{"formula": "the reaction MoO2F2* → MoOF2* + O* on Mo(110) precovered with 10.7 O per nm²", "case": "1.12 nm² cell", "xc": "optB88-vdW//rev-vdW-DF2", "remark": "the same calculation in rev-vdW-DF2 missed its lab check on clean surfaces' barriers; the layer has a lower arrangement that the search missed; the barrier may be far too high, as the path may not begin at the reactant's lowest pose; the layer rearranges into a higher form than its reference, and a lower one may exist", "energy of the transition state relative to the gas-phase reactant [eV]": -1.59}
{"formula": "dissociation of adsorbed N2H4 into 2 adsorbed NH2 on Ru(0001) with 2.9 preadsorbed PF3 per nm²", "case": "surface cell area 1.02 nm²", "xc": "rev-vdW-DF2", "remark": "this method missed its lab check on clean surfaces' barriers; any barrier to entering the layer is left out", "energy of the transition state relative to the gas-phase reactant [eV]": -1.58}
{"formula": "surface step Ir(acac)3* → Ir(CH3C(O)CC(CH3)O)(acac)2* + H* on a slab of Ir(211) carrying 5.5 preadsorbed O atoms per nm²", "case": "1.82 nm² cell, acac: acetylacetonate", "xc": "RPBE//rev-vdW-DF2", "remark": "the layer rearranges into a higher form than its reference, and a lower one may exist; the search may have missed a lower arrangement of the layer; any barrier to entering the layer is left out", "energy of the transition state relative to the gas-phase reactant [eV]": 2.60}
{"formula": "the reaction N2H4* → 2 NH2* on Rh(211) precovered with 1.7 acac per nm²", "case": "1.78 nm² cell, acac: acetylacetonate", "xc": "RPBE//rev-vdW-DF2", "remark": "any barrier to entering the layer is left out", "energy of the transition state relative to the gas-phase reactant [eV]": -0.47}